With DFT (PBEsol), we obtain for CoNiGeSi (Pm) (+1% (001) biaxial strain) a density of states N(E) averaged over approximately E<sub>F</sub> ± 0.2 eV of 0.351 states/eV per atom, a total energy per atom referenced to zero strain of 2.217 meV atom⁻¹ and an average of the two in-plane principal stresses (tension taken as positive) of 2.886 GPa.

With PET-OMat-S (machine-learned potential), we obtain for Hf<sub>3</sub>Pt<sub>2</sub>NiSi<sub>3</sub> (P3m1) a single-crystal elastic constant C44 of 72.74 GPa, a Poisson's ratio (Voigt–Reuss–Hill average) of 0.284, an isotropic aggregate V<sub>P</sub> of 4.723 km/s, a polycrystalline transverse sound velocity of 2.592 km/s and a Debye temperature from elastic constants of 328.6 K.

Calculations on V<sub>6</sub>Cu<sub>3</sub>Ag (Amm2) (+2% (100) biaxial strain) with r2SCAN meta-GGA yield a longest Ag–neighbour distance in the first coordination sphere of 3.048 Å and an ε<sub>⊥</sub> (normal to the (100) plane) of -1.631 %.

Calculations on YRu<sub>4</sub>Si<sub>6</sub> (I-42m) with DFT (PBEsol) yield a mean atomic volume of 16 Å³/atom.